Calculated properties

With r2SCAN, we obtain for Ba and Sr on each other's sites in Ba2Sr13 (P-1) (charge: 0) an energy required to interchange two atoms on nearby lattice sites of -0.04 eV. Calculations on a chemically disordered alloy of Nb$_{1.5}$Cr$_{0.5}$AlC (P6$_{3}$/mmc) with r2SCAN yield an average sphere-integrated spin moment magnitude per Cr atom of 1.90 Bohr magnetons.